## Ru(CH3)Cl(CO)3 adsorbed on Ru(0001)
rev-vdW-DF2 results
shortest Ru-Ru bond length at the adsorbate/surface interface: 2.63 Å
smallest bond length between C of the adsorbate and Ru of the surface: 2.06 Å
smallest bond length between Cl of the adsorbate and Ru of the surface: 2.41 Å
r<sub>max</sub>(Ru–C), adsorbate-internal bonds: 2.14 Å
d(Ru–O) in the adsorbate: 2.26 Å
r<sub>max</sub>(C–O), adsorbate-internal bonds: 1.24 Å